Simulation summary

According to DFT (r2SCAN), CuCo2Se4 (C2/m) has a nearest neighbours (Co–Se) of 2.35 Å and a nearest neighbours (Cu–Se) of 2.51 Å.
At the DFT (r2SCAN) level, RuZnP (Pnma) shows a field gradient Vzz (Ru) of 1.87 ×10²¹ V/m², a field gradient's asymmetry (Ru) of 0.36, a quadrupole coupling size (Ru) of 20.7 MHz, a highest NQR line (Ru) of 6.07 MHz, a field gradient Vzz (Zn) of -2.47 ×10²¹ V/m² and a field gradient's asymmetry (Zn) of 0.41.
At the r2SCAN+rVV10 level, La₄Ir₂Se (R3̄m) (remark: metallic, and in good metals electrons carry most of the heat) shows a bulk over shear modulus of 2.03, a longitudinal sound speed of 3.03 km/s, a transverse sound speed of 1.65 km/s, a mean sound speed of 1.85 km/s, a Debye temperature of 177 K and a minimum lattice thermal conductivity of 0.37 W/(m K).
According to r2SCAN+rVV10, Rb3La2PuS6 (C2/m) has a mean electron mass of 33.00 electron masses.
According to r2SCAN+rVV10 shifted to the HSE06 gap, Ca3HoSb3 (Cc) has a refractive index at long wavelengths of 3.46, an electronic permittivity of 12.0, a refractive index at 589 nm of 3.97, a birefringence at long wavelengths of 0.072, a birefringence at 589 nm of 0.064 and an onset of direct absorption at 1 per μm of 1.30 eV.
At the DFT (r2SCAN) level, Mg2RhGa8 (P4/mmm) shows a permittivity at 633 nm (ε1) of -26 and a permittivity at 633 nm (ε2) of 34.
According to DFT (r2SCAN), YSc2Au6 (C2/m) has an interband ε2 (3 eV) of 12 and an interband ε2 (5 eV) of 11.
According to DFT (r2SCAN), Cu₅Al₃ (Cmmm) has a mean interband ε2 from 800 to 2500 nm of 17.
According to r2SCAN+rVV10, Cs₂LiAcCl₆ (Fm3̄m) has an electron density of states mass of 1.2 m_e, an effective density of conduction states at 300 K of 3.1e+19 per cm³, a distance to the next conduction band of 0.00 eV, a hole mass of 2.5 m_e, a hole density of states mass of 9.7 m_e and an effective density of valence states at 300 K of 7.6e+20 per cm³.
According to DFT (r2SCAN), C₁₆H₁₄F₃N₅O (P2₁) has a r2SCAN gap without the coupling of 3.55 eV.
According to hybrid DFT (HSE06), HgNF (P2₁/c) has a calculated least direct gap of 3.49 eV, a calculated band gap with spin-orbit coupling of 2.97 eV and a calculated least direct gap with spin-orbit coupling of 3.45 eV.
At the r2SCAN+U+rVV10 shifted to the HSE06 gap level, RbScVBr6 (P-31c) shows a refractive index at long wavelengths of 1.80, an electronic permittivity of 3.22, a refractive index at 589 nm of 1.84, a birefringence at long wavelengths of 0.031, a birefringence at 589 nm of 0.042 and a Abbe number of 22.
At the DFT (r2SCAN) level, Cs₂ZnRu(CN)₆ (Fm3̄m) shows a calculated least direct gap of 5.08 eV.
According to DFT (r2SCAN), Sc₄Ir₃Ag (P4/mmm) has a mean Bader charge (Sc) of 1.61 e, a mean Bader charge (Ir) of -1.78 e and a mean Bader charge (Ag) of -1.12 e.
At the DFT (r2SCAN) level, Y3TiFe8 (R3m) shows a field gradient Vzz (Ti) of -0.56 ×10²¹ V/m², a field gradient's asymmetry (Ti) of 0.00, a quadrupole coupling size (Ti) of 3.33 MHz and a highest NQR line (Ti) of 0.714 MHz.
According to DFT (r2SCAN), YPd₃P₂ (C2/m) has a states at the Fermi level of 0.34 per eV per atom.